r²SCAN+rVV10 gives LiHg₂InS₄ in I4̄, No. 82 a net magnetic moment of 0.00 μB/atom.

r²SCAN+rVV10 predicts that NaF in P6₃/mmc, No. 194 has a calculated band gap of 7.18 eV. As measured, NaF (Fm-3m) has a band gap of 11.5 eV.

r2SCAN gives Hf₅Ru₈In₅ in I4/m, No. 87 a net magnetic moment of 0.00 μB/atom.

r2SCAN gives the (110) surface of TiP₂ in I4/mcm, No. 140 a work function of 5.40 eV.